crystal & space group & case & method & remark & result \\
\hline
ordered Sc$_{0.6}$Al$_{0.4}$N & R-3m & +0.8% (0001) biaxial strain & PET-OMat-S+D3(BJ) (machine-learned potential) & - & energy relative to the unstrained cell 2.104 meV/atom; mean in-plane stress, positive in tension 4.143 GPa \\
α-quartz SiO2 & P3221 & -1.2% biaxial strain in the (0001) plane & PET-OMAD-S+D3(BJ) (machine-learned potential) & - & energy relative to the unstrained cell 0.914 meV/atom; mean in-plane stress, positive in tension -1.020 GPa \\
ordered Ge$_{0.75}$Si$_{0.25}$ & P3m1 & shear strain of +2.25% between the [0001] and [11-20] directions & GFN1-xTB (tight binding) & - & energy relative to the unstrained cell 1.043 meV/atom; shear stress 0.624 GPa \\
ordered AlAs$_{0.5}$P$_{0.5}$ & P-4m2 & -0.5% [110] uniaxial strain & PBE+D3(BJ) & doubtful: it includes the strain energy of another functional's geometry & energy relative to the unstrained cell -0.433 meV/atom \\
GaBPSb & P3m1 & +0.8% biaxial strain in the (10-10) plane & LDA & - & energy relative to the unstrained cell 1.700 meV/atom; mean in-plane stress, positive in tension 1.834 GPa \\
In$_{6}$PAs$_{5}$ & Pm & shear strain of +3% between the [001] and [100] directions & MACE-MPA-0 (machine-learned potential) & - & energy relative to the unstrained cell 1.536 meV/atom; shear stress 0.556 GPa \\
Cs2O & R-3m & -1.5% uniaxial strain along [1-100] & PBE & - & energy relative to the unstrained cell 0.526 meV/atom; uniaxial stress, positive in tension -0.252 GPa \\
cubic SrF$_{2}$ & Fm-3m & -1% (110) biaxial strain & PBE+D3(BJ)+SOC & - & energy relative to the unstrained cell 1.308 meV/atom; mean in-plane stress, positive in tension -1.332 GPa \\
W$_{3}$Ta$_{2}$Ti & P2/m & +1.2% (100) biaxial strain & PET-MAD-S 1.6 (machine-learned potential) & - & energy relative to the unstrained cell 4.393 meV/atom; mean in-plane stress, positive in tension 3.491 GPa \\
Co$_{3}$Fe & Pmmm & +2% uniaxial deformation along [010], cell otherwise fixed & EAM (force field) & - & energy relative to the unstrained cell 2.740 meV/atom; uniaxial stress, positive in tension 3.788 GPa \\
CaCdMg$_{2}$Se$_{4}$ & Cm & +1% (001) biaxial strain & r2SCAN & - & energy relative to the unstrained cell 0.857 meV/atom; mean in-plane stress, positive in tension 0.508 GPa \\
Ag$_{2}$Sr & Imma & +2% (001) biaxial strain & PBE & doubtful & energy relative to the unstrained cell 3.432 meV/atom \\
sinoite (Si$_{2}$N$_{2}$O) & - & -1% (001) biaxial strain & MACE-MPA-0 (machine-learned potential) & - & energy relative to the unstrained cell 2.433 meV/atom; mean in-plane stress, positive in tension -3.127 GPa \\
In2Ga2P3Sb & Amm2 & -0.8% uniaxial strain along [100] & PBE+D4 & - & energy relative to the unstrained cell 0.489 meV/atom; uniaxial stress, positive in tension -0.748 GPa \\
WGeO4 & Pnna & -0.5% biaxial strain in the (010) plane & PET-OMAD-S (machine-learned potential) & - & energy relative to the unstrained cell 0.413 meV/atom; mean in-plane stress, positive in tension -1.012 GPa \\
Ca2SnPBr3 & P4/mmm & +1.5% uniaxial strain along [100], other dimensions held & SevenNet-l3i5 (machine-learned potential) & - & energy relative to the unstrained cell 1.384 meV/atom; uniaxial stress, positive in tension 0.969 GPa \\
LaOBiS$_{2}$ & - & nanosheet, biaxial in-plane strain ε = +2% & PBE & - & energy relative to the unstrained cell 8.108 meV/atom; mean in-plane stress, positive in tension 4.002 N/m \\
AlGa$_{5}$N$_{5}$P & P3m1 & shear strain of +0.75% between the [1-100] and [11-20] directions & MACE-MPA-0 (machine-learned potential) & - & energy relative to the unstrained cell 0.167 meV/atom; shear stress 0.564 GPa \\
HfSnSi2O8 & I-4m2 & -3.6% biaxial strain in the (001) plane, other dimensions held & PBE & - & energy relative to the unstrained cell 44.27 meV/atom; mean in-plane stress, positive in tension -19.39 GPa \\
GaInPSb & Pmm2 & +2% (001) biaxial strain, out-of-plane dimension fixed & PBEsol & - & energy relative to the unstrained cell 7.951 meV/atom; mean in-plane stress, positive in tension 2.342 GPa \\
RbCsClI & P4mm & -3.6% (001) biaxial strain, out-of-plane dimension fixed & PBEsol & - & energy relative to the unstrained cell 15.11 meV/atom; mean in-plane stress, positive in tension -1.546 GPa \\
YLaO$_{3}$ & P3m1 & -0.75% [0001] uniaxial strain & PBEsol & - & energy relative to the unstrained cell 0.321 meV/atom; uniaxial stress, positive in tension -0.804 GPa \\
InCu$_{2}$AlO$_{4}$ & P-3m1 & -1.6% (0001) biaxial strain & MACE-MPA-0+D3(BJ) (machine-learned potential) & - & energy relative to the unstrained cell 4.332 meV/atom; mean in-plane stress, positive in tension -3.755 GPa \\
PtNiSi2 & Pmc21 & -4.5% uniaxial strain along [001], other dimensions held & PET-OMAD-S (machine-learned potential) & - & energy relative to the unstrained cell 27.27 meV/atom; uniaxial stress, positive in tension -15.71 GPa \\
γ-Si$_{3}$N$_{4}$ & - & -0.5% (001) biaxial strain & GFN1-xTB (tight binding) & - & energy relative to the unstrained cell 0.735 meV/atom; mean in-plane stress, positive in tension -2.630 GPa \\
SnZn$_{3}$MgO$_{6}$ & R3m & +1% [1-100] uniaxial strain & PBE & - & energy relative to the unstrained cell 0.410 meV/atom; uniaxial stress, positive in tension 1.144 GPa \\
K$_{3}$CO$_{3}$F & R-3c & -2% (10-10) biaxial strain & MACE-MPA-0 (machine-learned potential) & - & energy relative to the unstrained cell 1.995 meV/atom; mean in-plane stress, positive in tension -0.972 GPa \\
SnAgCoMn & F-43m & +0.8% [111] uniaxial strain & SevenNet-l3i5 (machine-learned potential) & - & energy relative to the unstrained cell 0.295 meV/atom; uniaxial stress, positive in tension 0.755 GPa \\
Al$_{2}$Ba$_{3}$Si$_{2}$ & Immm & -0.5% (001) biaxial strain & PET-OMAD-S (machine-learned potential) & - & energy relative to the unstrained cell 0.397 meV/atom; mean in-plane stress, positive in tension -0.416 GPa \\
CdZnSeTe & R3m & +1.6% biaxial strain in the (0001) plane, other dimensions held & PET-MAD-S 1.6 (machine-learned potential) & - & energy relative to the unstrained cell 4.817 meV/atom; mean in-plane stress, positive in tension 1.624 GPa \\
Ni$_{3}$CoSi$_{8}$ & Cmmm & -0.8% [010] uniaxial strain & PET-MAD-S 1.6 (machine-learned potential) & - & energy relative to the unstrained cell 0.466 meV/atom; uniaxial stress, positive in tension -1.477 GPa \\
TiGeSi & C2/c & +1.5% uniaxial strain along [100], other dimensions held & PET-OMAD-S (machine-learned potential) & - & energy relative to the unstrained cell 2.635 meV/atom; uniaxial stress, positive in tension 3.760 GPa \\